Computed values

Pt3Ge4 (R-3m); r²SCAN; elastic modulus c11: 187 GPa; elastic modulus c12: 136 GPa; elastic modulus c13: 97.2 GPa; elastic modulus c33: 291 GPa; elastic modulus c44: 16.2 GPa; elastic modulus c14: -4.5 GPa
BeCs2Br4 (P2_1/m); HSE; theoretical band gap E_g: 5.70 eV
AgIO2F2 (Cmcm); r2SCAN+rVV10; cell volume per atom: 16.2 Å3/atom
BaKPSe4 (Pnma); HSE; theoretical smallest direct gap: 2.05 eV; theoretical E_g (with SOC): 2.05 eV
VYBaO4 (Pnma); r2SCAN+U; shortest V–O bond length: 1.84 Å; shortest Y–O bond length: 2.24 Å; shortest Ba–O bond length: 2.72 Å
AgMg3C4O12 (C2); r²SCAN; theoretical smallest direct gap: 0.55 eV
Fe5Ge3O12 (Fdd2); r2SCAN+U; max. atomic-sphere spin moment m_s: 3.97 μB; average spin splitting in the highest 1 eV of occupied states: 0.005 eV; mean spin-splitting energy over the first 1 eV of the unoccupied bands: 0.030 eV; stabilization energy of the best altermagnetic state over the best competing magnetic state: 0.3 meV per magnetic atom
ScSe2 (P-1); r2SCAN+rVV10; distance between nearest selenium atoms: 2.49 Å; shortest Sc–Se bond length: 2.60 Å
LaHTe (P-6m2); r²SCAN; ⟨q_Bader⟩(La): 1.74 e; ⟨q_Bader⟩(H): -0.62 e; ⟨q_Bader⟩(Te): -1.12 e
SnRhTb (P-62m); r²SCAN; Sn 5p electron count per atom (filled states): 2.7; normalized first moment of the occupied Sn 5p projected density of states about E_F: -2.77 eV
SbF3 (P2_12_12_1); r²SCAN; elastic modulus c11: 20.5 GPa; elastic modulus c12: 4.2 GPa; elastic modulus c13: 8.9 GPa; elastic modulus c22: 28.8 GPa; elastic modulus c23: 6.8 GPa; elastic modulus c33: 35.7 GPa
NbS3 (P21/m); r2SCAN+rVV10; worst-axis resistivity scaling figure of merit ρ_0 × λ: 85.7 ×10⁻¹⁶ Ω m²